{"compound": "cadmium zinc molybdenum oxide (CdZnMo2O8)", "space_group": "P2", "system": "biaxially strained by -0.8% in the (100) plane", "method": "PET-OMat-S (machine-learned potential)", "energy relative to the unstrained cell [meV/atom]": 0.853, "mean in-plane stress, positive in tension [GPa]": -1.412}
{"compound": "ilmenite silver metaantimonate", "method": "LAK", "electron effective mass [m_e]": 0.26}